Simulation summary

At the DFT-r2SCAN level, GaScLa₂ (space group P2₁/m, #11) shows a real part ε1 of the complex permittivity for 633 nm light of -3.4 and an Im(ε) at 633 nm of 24. According to DFT-r2SCAN, Nb5Mo4Zn (space group P4/mmm) has a small-sphere absorption in water over the 400–700 nm range of 11 μm²/μm³ and a small-sphere absorption in water over the 700–1350 nm range of 3.6 μm²/μm³. According to DFT-r2SCAN, Pt₄YCa₃ (space group I4/mmm, #139) (remark: metallic, and in good metals electrons carry most of the heat) has a bulk modulus divided by modulus of rigidity of 2.40, a speed of longitudinal sound waves of 3.66 km s⁻¹, a vt of 1.89 km s⁻¹, an average elastic wave velocity vm of 2.12 km s⁻¹, a ΘD of 229 K and an amorphous limit of the lattice thermal conductivity of 0.55 W m⁻¹ K⁻¹. According to DFT-r2SCAN, CuSnF6 (space group P-1) has a net spin moment of 0.0 μB/atom. According to DFT-r2SCAN, AlFe₄W (space group F4̄3m, #216) has an elastic shear modulus of 103 GPa, a Young's modulus E of 258 GPa, a transverse contraction ratio of 0.25, a mass density of 9.51 g/cm³, an inverse volume compressibility of 174 GPa and an AU of 0.20. According to r2SCAN+rVV10, Bi₂AuSr₄ (space group R3̄m, #166) has a R(450 nm) of 51 %, a R(550 nm) of 37 %, a R(633 nm) of 32 % and a R(650 nm) of 32 %. According to DFT-HSE06, HgGeP₂O₈ (space group C2/m, #12) has a calculated band gap of 4.5 eV. At the DFT-HSE06 level, PbMnO₄B (space group Pnma, #62) shows a calculated band gap of 2.3 eV. According to r2SCAN+U, CrYBaO₄ (space group Pnma, #62) has a bulk modulus divided by modulus of rigidity of 1.81, a speed of longitudinal sound waves of 6.43 km s⁻¹, a vt of 3.63 km s⁻¹, an average elastic wave velocity vm of 4.04 km s⁻¹, a ΘD of 504 K and an amorphous limit of the lattice thermal conductivity of 1.3 W m⁻¹ K⁻¹. According to DFT-r2SCAN, Sn₂Zr₄CN (space group P3̄m1, #164) has a λ_dip (reflectance) of 620 nm and a R at the reflectance dip of 46 %. At the r2SCAN shifted to the HSE06 gap level, MoSr₃N₄ (space group Pbca, #61) shows a long-wavelength index of refraction of 2.29, an ion-clamped dielectric constant of 5.25, a refractive index at 589 nm of 2.42, an optical birefringence (λ → ∞) of 0.050, an optical birefringence at 589 nm of 0.059 and an Abbe value of 13. At the DFT-r2SCAN level, Ni₉TiAs₂ (space group P4/mmm, #123) shows a R(450 nm) of 57 %, a R(550 nm) of 58 %, a R(633 nm) of 64 % and a R(650 nm) of 65 %.